Compound & Symmetry & Theory & Electron effective mass m* [m_0] \\
\hline
rock-salt ScN & Fm-3m & r²SCAN & 0.25 \\